Within HSE06//r2SCAN+rVV10, F adsorbed on clean AlN(10-10), coverage 6.5 nm⁻² (0.93 nm² cell) (remark: a rebuilt layer, which a real surface needn't reach) is found to have a ΔE_vac vs. the unmodified surface (referenced to the potential deep in the slab) of 1.81 eV.

Within rev-vdW-DF2//r2SCAN+rVV10, α-MoO3(010) (initially bare) at a coverage of 3.1 HCl/nm² (1.29 nm² cell) (remark: a rebuilt layer, which a real surface needn't reach; the slab may be too thin) is found to have a ΔE_vac vs. the unmodified surface (referenced to the potential deep in the slab) of -1.08 eV.

Within RPBE//r2SCAN+rVV10, H-terminated Ge(100)-(2×1), one H per dimer atom, with 0.8 HF per nm² adsorbed (1.28 nm² cell) (remark: a rebuilt layer, which a real surface needn't reach; r2SCAN+rVV10 missed its lab check on level shifts) is found to have a ΔE_vac vs. the unmodified surface (referenced to the potential deep in the slab) of 0.27 eV.

F-substituted TiO2-terminated tetragonal SrTiO3(001), initially bare, with 9.9 O per nm² each swapped for 2 F (1.21 nm² cell) was studied in HSE06//r2SCAN+rVV10 (remark: a rebuilt layer, which a real surface needn't reach; the slab may be too thin), where its ΔE_vac vs. the unmodified surface (referenced to the potential deep in the slab) equals 0.93 eV.

Cl adsorbed on clean InP(110), coverage 1.4 nm⁻² (1.47 nm² cell) was studied in r2SCAN+rVV10 (remark: a rebuilt layer, which a real surface needn't reach; this method missed its lab check on level shifts), where its ΔE_vac vs. the unmodified surface (referenced to the potential deep in the slab) equals 0.57 eV.

Si(111) with a full OH monolayer on the surface Si atoms, after 5.2 nm⁻² of the OH have been replaced by Cl (1.15 nm² cell) was studied in RPBE//r2SCAN+rVV10 (remark: r2SCAN+rVV10 missed its lab check on level shifts), where its ΔE_vac vs. the unmodified surface (referenced to the potential deep in the slab) equals 1.05 eV.

the chlorine-terminated (100) surface of Si0.5Ge0.5 in the 2×1 reconstruction, each dimer atom singly capped, following adsorption of 13.1 oxygen atoms per square nanometer (1.23 nm² cell) was studied in rev-vdW-DF2//r2SCAN+rVV10 (remark: a rebuilt layer, which a real surface needn't reach; one random arrangement of the alloy; r2SCAN+rVV10 missed its lab check on level shifts), where its ΔE_vac vs. the unmodified surface (referenced to the potential deep in the slab) equals -0.18 eV.

Within RPBE//r2SCAN+rVV10, initially clean monoclinic WO3(001) with 0.9 O atoms per nm² replaced by S (1.08 nm² cell) is found to have a ΔE_vac vs. the unmodified surface (referenced to the potential deep in the slab) of -0.20 eV.

Within HSE06//r2SCAN+rVV10, initially bare Cu2O(111), after adsorbing 7.3 HBr per nm² (1.24 nm² cell) (remark: a rebuilt layer, which a real surface needn't reach) is found to have a ΔE_vac vs. the unmodified surface (referenced to the potential deep in the slab) of 0.36 eV.

SiO2(0001) α-quartz surface bearing 9.7 F atoms per square nanometre, after each of 4.2 O atoms per square nanometre was swapped for 2 F atoms (1.44 nm² cell) was studied in r2SCAN+rVV10, where its ΔE_vac vs. the unmodified surface (referenced to the potential deep in the slab) equals 0.03 eV.

a rearranged form of amorphous Si3N4 with F and NH, after adsorbing 0.9 HF per nm² (1.16 nm² cell) was studied in r2SCAN+rVV10 (remark: a rebuilt layer, which a real surface needn't reach; one patch of a glass that a learned potential made), where its ΔE_vac vs. the unmodified surface (referenced to the potential deep in the slab) equals -0.12 eV.

Within r2SCAN+rVV10, hydroxylated MgO(111) with 13.1 bridging OH/nm², plus 4.4 adsorbed HCl/nm² (0.92 nm² cell) (remark: a rebuilt layer, which a real surface needn't reach) is found to have a ΔE_vac vs. the unmodified surface (referenced to the potential deep in the slab) of 3.41 eV.

initially bare ZrO2(-111) (monoclinic phase) + 3.0 HCl/nm² adsorbed (1.33 nm² cell) was studied in HSE06//r2SCAN+rVV10 (remark: a rebuilt layer, which a real surface needn't reach), where its ΔE_vac vs. the unmodified surface (referenced to the potential deep in the slab) equals 0.36 eV.

hydroxylated α-Al2O3(0001) with 15.3 bridging OH/nm², after substitution of 10.2 OH/nm² by Br (1.37 nm² cell) was studied in HSE06//r2SCAN+rVV10 (remark: a rebuilt layer, which a real surface needn't reach), where its ΔE_vac vs. the unmodified surface (referenced to the potential deep in the slab) equals 3.08 eV.

Within rev-vdW-DF2//r2SCAN+rVV10, HF-adsorbed anatase TiO2(001) (1.6 HF/nm², initially bare) (1.28 nm² cell) (remark: a rebuilt layer, which a real surface needn't reach; the starting surface has a lower form) is found to have a ΔE_vac vs. the unmodified surface (referenced to the potential deep in the slab) of 0.75 eV.